First-principles data

According to HSE, Mo3InC2 (space group P63/mmc) has a bulk modulus B0 of 219 GPa.
At the MACE-MPA-0 (machine-learned potential) level, CdMnGe (space group P4/nmm, tetragonal) shows a bulk modulus B0 of 61 GPa.